Simulation summary

optB88-vdW run on montroydite (mercury(II) oxide) (#62), -2.4% uniaxial strain along [010], other dimensions held finished: electron effective mass = 1.22 m₀
PBEsol run on Mn₄FePtNi₄ intermetallic (#83) finished: a = 6.628 Å, unit-cell edge length c = 2.772 Å, density = 9.622 g cm⁻³, average nearest-neighbor distance = 2.469 Å